Simulation summary

An O atom (bonded to 1 In, 1 Ga and 2 Zn; to 3 In and 1 Ga without the defect; 3.79 Å from the defect) at an O vacancy holding one H (charge -1; as H on metal; the missing O was bonded to 3 In and 1 Zn; nearest metals In at 2.0 Å, In at 2.1 Å, Zn at 2.3 Å, In at 2.5 Å and Zn at 3.3 Å) in In-Ga-Zn oxide (amorphous, 2:1:1 metal atomic ratio) was studied in LAK on r2SCAN geometries (remark: such values missed their lab check; a learned potential made the glass; it may ionize in a larger cell; metals trap two of the electrons, and in HSE06 such forms are almost never as stable as charge +1; includes a lasting rearrangement of the glass), where its nuclear quadrupole coupling constant C_Q of ¹⁷O equals 2.47 MHz.